* monoclinic Cu₂HgSnS₃Se (Cm): r2SCAN meta-GGA (remark: doubtful: the gap is so narrow that the bands may be crossed or inverted) calculated bandgap energy 0.04 eV
* tetragonal Lu₃Co₂Zn (P4/mmm): r2SCAN meta-GGA (remark: without LO-TO splitting) maximum zone-center phonon frequency (no LO-TO splitting) 173 cm⁻¹
* monoclinic Pd₇AuAl₈ (Cm): SG4 volume 15.3 Å^3/atom
* monoclinic CrFe₂S₄ (Cm): DFT (PBEsol) electronic density of states near the Fermi level (within about 0.2 eV) 0.630 states/eV per atom, near-EF spin polarization 10.09 %, highest spin magnetic moment among all atomic sites 1.236 μB
* trigonal CsMgIrCl₆ (P312): r2SCAN meta-GGA bulk modulus B 21 GPa
* cubic CaSn₃ (Pm-3m): DFT (PBEsol) (remark: doubtful) electronic density of states near the Fermi level (within about 0.2 eV) 0.376 states/eV per atom, mean magnitude of the group velocity on the Fermi surface 5.224 10⁵ m/s
* Cu2SiSe3 (Cc), +3% biaxial strain in the (100) plane: r2SCAN meta-GGA median of the energy distribution of optical transitions 3.401 eV, energy difference ΔE with respect to the unstrained lattice 15.82 meV per atom, average in-plane stress (tensile positive) 3.984 GPa
* trigonal ordered MoS₀.₅Se₁.₅ (P3m1), (0001) biaxial strain, ε = +1.5%: rev-vdW-DF2 energy difference ΔE with respect to the unstrained lattice 5.837 meV per atom, average in-plane stress (tensile positive) 3.225 GPa
* monoclinic Au₃Cu₇ (C2/m), +1.2% axial strain in the [100] direction: r2SCAN meta-GGA cell length a 13.76 angstrom, lattice parameter b 3.748 angstrom, c-axis length 5.321 angstrom, density 12.84 g/cc, average nearest-neighbor distance ⟨dNN⟩ 2.619 angstrom, distance from gold to the closest atom in its first coordination shell 2.599 angstrom
* monoclinic MgAgInTe₃ (Cm): GW (G0W0 from r2SCAN) calculated bandgap energy 1.36 eV
* Ti5Ge (Cmmm): RPA@r2SCAN formation energy -0.26 eV atom⁻¹
* monoclinic HfGeN₂O (Cc), (001) biaxial strain, ε = -1.5%: TASK calculated smallest direct gap 5.228 eV